Calculated properties

At the r2SCAN molecular dynamics level, one impact of a neutral 50 eV Ar atom on α-quartz SiO₂(0001) with 9.7 geminal silanols per nm² plus 2.8 HCl per nm² (incident along the normal, on a line that passes 1.88 Å from Cl 2.1 Å above the top and 0.48 Å from H 0.6 Å above the top, slab at 0 K, depths below the host's highest atom, negative above it) (remark: the total energy wasn't well conserved; one trajectory, not a mean) shows a substrate kinetic energy Ek at 0.8 fs of 0.00 eV, a substrate kinetic energy Ek at 5 fs of 0.00 eV, a substrate kinetic energy Ek at 9.2 fs of 0.00 eV, a substrate kinetic energy Ek at 13.4 fs of 0.05 eV, a substrate kinetic energy Ek at 17.6 fs of 0.49 eV and a substrate kinetic energy Ek at 22 fs of 1.79 eV.

According to r2SCAN molecular dynamics, one impact of a neutral 15 eV Ar atom on bare Cu(111) plus 9.1 Cl/nm² (incident along the normal, aimed at a point 0.1 Å from the highest atom, which is Cl, on a line that passes 0.11 Å from Cl 1.6 Å above the top and 1.10 Å from Cu 0.4 Å below the top, slab at 0 K, depths below the host's highest atom, negative above it) (remark: one trajectory, not a mean) has a substrate kinetic energy Ek at 92 fs of 6.42 eV, a substrate kinetic energy Ek at 118.8 fs of 5.26 eV, a substrate kinetic energy Ek at 159 fs of 4.27 eV and a substrate kinetic energy Ek at 520.7 fs of 3.30 eV.